Calculated properties

formula	space group	system	functional	remark	substitution energy [eV]
L12 CrPt3	-	copper substituting for chromium (CuCr), 1/8 substitution	r2SCAN+rVV10	doubtful	0.77
Pd6SiSb2	P31m, #157	lead substituting for antimony (PbSb), 1/12 substitution	r2SCAN	-	0.17
Ta5AlSi2	Fmmm	Sn substituting for Al, 1 in 4	PBEsol	-	0.59
Mg2SiO4	Cmc2_1, #36	chromium substituting for magnesium (CrMg) (4-fold site), 1/12 substitution	PBEsol	-	3.36
CaNi2Ga	C2/m	Ti substituting for Ca (20-fold site), 1 in 9	HSE06	doubtful: it includes the strain energy of another functional's geometry	0.94
HfGe2	C2/c, #15	antimony substituting for germanium (SbGe) (8-fold site), 1/20 substitution	HSE06	-	0.69
CaMg2La	Fm-3m	Ti substituting for Ca, 1 in 8	PBEsol	-	1.42
Nb4FeP	P4/mcc	Zr substituting for Nb, 1 in 16	PBEsol	-	-0.09
Mg2Rh5ZnB2	P4/mbm, #127	cadmium substituting for magnesium (CdMg), 1/8 substitution	HSE06	-	1.15
VCo3Si5	I-4m2, #119	platinum substituting for cobalt (Pt_Co) (next to 8 Si), 1/12 substitution	r2SCAN+rVV10	-	-0.48
chalcopyrite CuGaTe2	I-42d, #122	platinum substituting for copper (PtCu), 1/8 substitution	SevenNet-0 (machine-learned potential)	-	-0.12
Au2AgSn	P4/mmm, #123	platinum substituting for silver (PtAg), 1/8 substitution	TM	doubtful: it includes the strain energy of another functional's geometry	-0.13